First-principles data

According to HSE06 on r2SCAN geometries, an O atom (bonded to 4 In; 2.74 Å from the defect) at an O vacancy holding one H (charge -1; as H on metal; the missing O was bonded to 2 In and 1 Ga; nearest metals In at 1.7 Å, In at 1.8 Å, In at 2.1 Å, In at 3.0 Å and In at 3.6 Å) in amorphous indium gallium zinc oxide with an atomic ratio of In:Ga:Zn = 4:1:1 (remark: such values missed their lab check; a learned potential made the glass; it may ionize in a larger cell; metals trap two of the electrons, and in HSE06 such forms are almost never as stable as charge +1) has a quadrupole coupling C_Q of ¹⁷O of 3.37 MHz.

At the B2GP-PLYP-D3(BJ)//ωB97X-D3(BJ) level, gaseous TaCl3(OMe) (name: trichloro(methoxo)tantalum) (remark: not checked against measurements) shows a vertical ionization energy of 7.08 eV, an adiabatic ionization energy of 6.27 eV, a vertical electron affinity of 0.68 eV, an adiabatic electron affinity of 1.49 eV and an anion vertical detachment energy of 2.25 eV.

According to HSE06 on r2SCAN geometries, a Zn atom (neighbours O at 1.89, 1.94, 2.00 and 2.05 Å; nearest metal Zn at 2.86 Å; 2.51 Å from the defect) at interstitial H (charge 0; as H on metal; nearest metals Zn at 1.7 Å, Zn at 1.8 Å, Zn at 2.5 Å, Zn at 2.8 Å and Zn at 2.8 Å) in non-crystalline In-Zn oxide of metal composition In:Zn = 1:3 (remark: a learned potential made the glass; the structure isn't a minimum in HSE06; the isotropic part lacks core polarization; this form is never the stable one in HSE06) has an isotropic ⁶⁷Zn hyperfine coupling of -8.0 MHz, a principal ⁶⁷Zn hyperfine value (smallest in size) of -7.2 MHz, a principal ⁶⁷Zn hyperfine value (middle in size) of -7.5 MHz and a principal ⁶⁷Zn hyperfine value (largest in size) of -9.4 MHz.

According to PBE0-D3(BJ)/SMD//B3LYP-D4, the aqueous cleavage of the Si-O bond of Si(OH)2(O⁻)-OSiH3 (a cluster model of SiO2 in an alkali) by water (associative pathway in pure water, 3 extra explicit H2O) (remark: this method missed its lab check) has a Gibbs energy of the reactant complex relative to the separated reactants (25 °C) of -25.2 kJ/mol, a Gibbs energy of the first transition state relative to the separated reactants (Si-O forms, 25 °C) of 34.7 kJ/mol, a Gibbs energy of the intermediate relative to the separated reactants (adduct, 25 °C) of 7.8 kJ/mol, a Gibbs energy of the second transition state relative to the separated reactants (Si-O breaks, 25 °C) of 29.1 kJ/mol and a Gibbs energy of the product complex relative to the separated reactants (25 °C) of -24.1 kJ/mol.

According to PBEsol ΔSCF on r2SCAN+rVV10 geometries, an F atom (in C5HF6O2; bonded to C; one of 6 alike) of reacted hexafluoroacetylacetone (enol) (split into C5HF6O2 (on Al) and H (on O)) on pristine α-Al2O3(0001) (at a coverage of 0.73/nm²) (remark: not checked against measurements; other products may be lower) has a core-level F 1s binding-energy shift (relative to F bonded to C in gaseous Hhfac, 1.34 Å from its heavy neighbour) of -0.66 eV.

At the B2GP-PLYP-D3(BJ)//ωB97X-D3(BJ) level, gas-phase SnH(SiH3) fragmentation yielding SnH and SiH3 (remark: not checked against measurements) shows a bond dissociation energy at 0 K of 2.19 eV.

At the HSE06 level, a C interstitial defect (C_i) in zinc-blende GaAs (q = +1, S = 1/2, approximately C_2v symmetry) shows a net spin on all the As atoms of 0.15 electrons, a net spin on all the C atoms of 0.69 electrons and a net spin on all the Ga atoms of 0.16 electrons.

At the r²SCAN level, a Zn atom (bonded to 4 O; 3.76 Å from the defect) at an O vacancy (charge +2; the missing O was bonded to 2 In and 1 Zn; nearest metals In at 2.6 Å, In at 2.6 Å, Zn at 2.9 Å, Ga at 3.1 Å and In at 3.5 Å) in amorphous In-Ga-Zn oxide (In:Ga:Zn = 3:1:1) (remark: such values missed their lab check; a learned potential made the glass; includes a lasting rearrangement of the glass; the sign means little, as η is near 1) shows a quadrupole coupling C_Q of ⁶⁷Zn of -20.6 MHz and a field-gradient asymmetry η of 0.98.

According to optB88-vdW//rev-vdW-DF2, CH3NCH2 adsorbed on the Si/Ti-terminated Ti5Si3(0001) surface (remark: the same calculation in rev-vdW-DF2 missed its lab check on binding energies; the program warned about an electronic state) has a harmonic free energy of adsorption at 10 Pa (200 °C) of -1.44 eV, a harmonic free energy of adsorption at 10 Pa (300 °C) of -1.16 eV and a harmonic free energy of adsorption at 10 Pa (400 °C) of -0.88 eV.

At the HSE06 (partly with r2SCAN force constants) + T-matrix and Boltzmann transport level, a P-for-Si substitution (P_Si) in beta-Si3N4 (P63/m) (q = +1, defect density 1×10²⁰ cm⁻³, RTA at 300 K, without phonon-carrier scattering) (remark: the same calculation in r2SCAN missed its lab check on dopants that give free carriers; the defect's scattering is probably a little low; this method makes the pure crystal's conductivity far too high) shows a phonon frequency (below which 50% of the heat is carried) of 4.7 THz and a phonon mean free path (below which 50% of the heat is carried) of 270 nm.

According to LAK on r2SCAN geometries, an O atom (bonded to 1 Ga and 2 Zn; 3.77 Å from the defect) at interstitial H (charge +1; as a hydroxyl; nearest metals In at 2.6 Å, In at 2.7 Å, Zn at 2.9 Å, In at 3.2 Å and In at 3.3 Å) in amorphous indium gallium zinc oxide with an atomic ratio of In:Ga:Zn = 4:2:3 (remark: such values missed their lab check; a learned potential made the glass) has a quadrupole coupling C_Q of ¹⁷O of 4.06 MHz.

According to r2SCAN-D4/SMD//B3LYP-D4, the aqueous cleavage of the Ge-Si bond of Ge(OSiH3)(SiH3)2-SiH3 (a cluster model of SiGe under its native oxide) by F⁻ (associative pathway, 3 additional explicit waters, etchant concentration 1 mol/L) (remark: this method missed its lab check; no saddle was found, so a constrained structure stands in for it) has a Gibbs energy of the first transition state relative to the separated reactants (Ge-F forms, 25 °C) of 52.1 kJ/mol.

According to HSE06, a Ni-for-Zn substitution (Ni_Zn) in wurtzite ZnO (charge +1, spin 3/2, about C3v symmetry, nucleus: O with 4 Zn at 1.95 to 1.98 Å, 4.96 Å from the atom with the most spin, mean of 6 alike) has a principal ¹⁷O hyperfine value (smallest in size) of -0.08 MHz, a principal ¹⁷O hyperfine value (middle in size) of -0.10 MHz, a principal ¹⁷O hyperfine value (largest in size) of -1.14 MHz and a core-polarization part of the isotropic ¹⁷O hyperfine coupling of 0.23 MHz.

At the r2SCAN+rVV10 level, a Si atom (in C4H10OSi; bonded to O and C, and to 2 O of the surface) of the adsorbed product of the step O-H* + O-Si(nPr)(OMe)2* → (O)2Si(nPr)(OMe)* + MeOH (earlier: Si(nPr)(OMe)3 binds at O-H and loses OMe as MeOH) on amorphous SiO2 with a surface OH density of 4.1 nm⁻² (at a coverage of 0.69/nm²) (remark: one small patch, and a learned potential made the glass; the surface is metastable, as it has a lower form; the product may have lower forms) shows a bond length Si-O of 1.63 Å, a bond length Si-C of 1.84 Å, a shortest bond length Si-O (to the surface) of 1.63 Å, a longest bond length Si-O (to the surface) of 1.67 Å and a height above the adsorbate-free surface's top heavy atom of 0.5 Å.

At the harmonic transition-state theory on optB88-vdW//rev-vdW-DF2 level, Al(CH3CH(CH2)CH3)2* + RhCl(CO)2* → Al(CH3CH(CH2)CH3)2Cl* + Rh(CO)2* on the Al/Rh-terminated RhAl(110) surface (remark: the same calculation in rev-vdW-DF2 missed its lab check on barriers; an adsorbate has partly split) shows a log10 of the backward rate constant in s⁻¹ (300 °C, per site at unit coverages) of 2.8.

At the LDA level, Ge/Ti co-substituted Hf0.5Zr0.5O2 (monoclinic, P21/c) with cation fractions of 6.25% and 6.25%, respectively (zero pressure, one Hf14Zr14Ge2Ti2O64 SQS) (remark: not checked against measurements) shows a mean optical permittivity of 5.27.

According to r2SCAN+rVV10, an MFM capacitor at 0 V (ferroelectric: tetragonal P4mm PbTiO3 (001), both electrodes: Pt (001)) (21 cation planes thick, ending in TiO2, fcc Pt strained to fit the film, abrupt single-domain model, planes counted from the interface that the polarization points away from) (remark: not checked against measurements) has an out-of-plane polar cation-anion offset in cation plane 7 of 0.32 Å, an out-of-plane polar cation-anion offset in cation plane 8 of 0.44 Å, an out-of-plane polar cation-anion offset in cation plane 9 of 0.32 Å, an out-of-plane polar cation-anion offset in cation plane 10 of 0.44 Å, an out-of-plane polar cation-anion offset in cation plane 11 of 0.33 Å and an out-of-plane polar cation-anion offset in cation plane 12 of 0.44 Å.

At the r2SCAN+rVV10 + transition-state theory with a kT/h prefactor level, a dangling bond on a Ga atom back-bonded to two As and one O, near the interface between Al2O3 and GaAs(001) terminated by Ga (0.5 Å into the GaAs from interface 2, the lower cation-terminated (001) face of GaAs against Al2O3, total charge 0, reaction: Ga• + NH3 → Ga-NH2 + H) (remark: one path at one site in one model; the released atom ends up bonded, not free; not checked against measurements) shows a log10 of the zero-point-corrected reverse rate per second (at 125 °C) of 8.5 and a log10 of the zero-point-corrected reverse rate per second (at 400 °C) of 10.5.

According to rev-vdW-DF2, dissociation of adsorbed SiHCl3 into SiCl3* and H* on Si-terminated C54 TiSi2(111) (remark: not checked against measurements; an adsorbed state has a lower form, perhaps behind a barrier; a pose with a barely broken bond is lower) has a reaction energy (each species adsorbed separately) of -0.73 eV.

At the transition-state theory on optB88-vdW//r2SCAN+rVV10 (no better than guessing on published processes) level, the initial uptake of isopropoxodimethylaluminium after the inhibitor bis(dimethylamino)dimethylsilane (100 Pa; a layer with a one-molecule gap in each cell wherever it stays) on clean Ru(0001) vs. amorphous Al2O3 with 7.2 OH/nm² (p_precursor = 10 Pa) (remark: r2SCAN+rVV10 missed its lab check on sticking probabilities; first steps on ideal surfaces, not a film's selectivity; one patch of a glass that a learned potential made; the slab has a lower form; this approach missed its lab check on selectivity; uptake on Ru(0001) may be too high) shows a log10 of the uptake rate on Ru(0001) over that on Al2O3 (150 °C) of 0.0.

At the HSE06 level, a substitutional Ba atom (Ba_C) in cubic diamond (C) (chemical potentials referenced to the elemental phases) (remark: not converged with the cell's size; not checked against measurements) shows a formation energy with Fermi level in mid gap of 24.33 eV, a most stable charge with Fermi level in mid gap of 0.00 e, a formation energy with Fermi level at valence band top (charge +2) of 21.34 eV, a formation energy with Fermi level at valence band top (charge 0) of 24.33 eV, a formation energy with Fermi level at valence band top (charge -1) of 27.92 eV and a formation energy with Fermi level at valence band top (charge -2) of 32.01 eV.

According to LDA, polar orthorhombic (space group No. 29) ZrO2 with Ce on 12.5% of cation sites, the dopants arranged to fill adjacent cation planes normal to c in turn (0 GPa, relaxed Zr28Ce4O64 supercell, single domain, 1-axis on the long axis, 3-axis on the polarization vector as defined from cubic fluorite) (remark: not checked against measurements) has an elastic constant C44 of 80 GPa, an elastic constant C55 of 77 GPa and an elastic constant C66 of 114 GPa.

At the harmonic transition-state theory on RPBE//rev-vdW-DF2 level, the ligand dissociation step on Cu(111) (SiH2OC(CF3)(CHC(CF3)(O))* → hfac* + SiH2*) (hfac: hexafluoroacetylacetonate) shows a log10 of the forward rate constant in s⁻¹ (200 °C) of 5.5, a log10 of the forward rate constant in s⁻¹ (300 °C) of 6.8, a log10 of the forward rate constant in s⁻¹ (400 °C) of 7.7 and a log10 of the backward rate constant in s⁻¹ (300 °C, per site at unit coverages) of 12.3.

At the r2SCAN+rVV10 level, h-BN-like AlN constrained to flat layers with 16.7% cation-site In forming continuous columns along [0001] (σ = 0, Al40In8N48 supercell) (remark: not checked against measurements) shows a lattice constant a of 3.353 Å and a lattice constant c of 4.338 Å.

According to r²SCAN, an O atom (bonded to 3 In; 1.50 Å from the defect) at interstitial H (charge +1; as a hydroxyl; nearest metals Zn at 2.2 Å, Zn at 2.4 Å, Zn at 2.5 Å, In at 2.6 Å and In at 2.7 Å) in non-crystalline In-Zn oxide of metal composition In:Zn = 1:1 (remark: such values missed their lab check; a learned potential made the glass; includes a lasting rearrangement of the glass) has a quadrupole coupling C_Q of ¹⁷O of 3.97 MHz and a field-gradient asymmetry η of 0.59.

According to ωB97M-V//ωB97X-D3(BJ), the gas-phase dissociation MoOCl(OMe) → MoO(OMe) + Cl (remark: not checked against measurements) has a bond dissociation energy at 0 K of 4.34 eV.

According to r2SCAN on r2SCAN+rVV10 geometries, scandium substituting for aluminum at the 180-degree domain wall on (10-10) in wurtzite AlN (IDB* in the zigzag orientation, +2% equibiaxial strain transverse to the polarization, 0 charge state, 93 Å² of boundary per defect) (remark: not checked against measurements) has a binding energy to the wall (positive if they attract) of 0.126 eV and a size of its energy difference between the two domains of 0.000 eV.

At the optB88-vdW//rev-vdW-DF2 level, a (20-21)-oriented surface of Pd2Si (P-62m) (outer planes as cut: Pd/Pd/Si/Pd at depths of 0.0/0.6/0.7/1.0 Å) (remark: not checked against measurements) shows a work function of 4.98 eV. In the lab, Pd2Si (P-62m) shows a work function of 5.1 eV.

At the r2SCAN+rVV10 level, a zero-bias junction of w-AlN(0001) with O-terminated IrO2(101) on both sides (8 cation planes thick, rutile IrO2 strained to fit the film, single domain, polarized from bottom to top, with one N moved from the film's outermost layer into the electrode at the bottom interface, one per 50 Å², neutral cell, planes counted from the interface that the polarization points away from) (remark: not checked against measurements; an electrode reconstructed; the vacancy moved or changed its form; the defect is spread over several sites) shows an out-of-plane polar cation-anion offset in cation plane 1 of 0.79 Å, an out-of-plane polar cation-anion offset in cation plane 2 of 0.58 Å, an out-of-plane polar cation-anion offset in cation plane 3 of 0.58 Å, an out-of-plane polar cation-anion offset in cation plane 4 of 0.58 Å, an out-of-plane polar cation-anion offset in cation plane 5 of 0.58 Å and an out-of-plane polar cation-anion offset in cation plane 6 of 0.58 Å.

At the transition-state theory on rev-vdW-DF2//r2SCAN+rVV10 level, the reaction CoCp2 → C10H9Co* + H* (by C-H scission; CoCp2 = bis(cyclopentadienyl)cobalt) on pristine Ru(0001) (surface cell area 1.01 nm², p = 10 Pa) (remark: this method missed its lab check on sticking probabilities) shows a Arrhenius activation energy of the reaction from the adsorbed state (250 °C) of 0.14 eV, a log10 of the rate constant of the reaction from the adsorbed state in s⁻¹ (250 °C) of 10.8, a log10 of the reverse rate constant in s⁻¹ (250 °C) of 5.5 and a log10 of the reaction probability per collision (250 °C) of 0.0.

According to r2SCAN+rVV10, monoclinic ZrO2 (P21/c) alloyed with Ce at 6.25% of the metal sites (polar-phase (111) in-plane lattice, ε∥ = +3%, this phase in its lowest-energy epitaxial orientation, single quasirandom Zr30Ce2O64 supercell) has a volume per cation site of 34.87 Å³ and a mean in-plane stress (positive if tensile) of 1.2 GPa.

According to ωB97X-D3(BJ), gaseous SiMeI3 (name: triiodo(methyl)silane) has a Hirshfeld charge on the Si atom of 0.23 e, a Hirshfeld charge on the methyl ligand of -0.05 e and a Hirshfeld charge on each I atom of -0.06 e.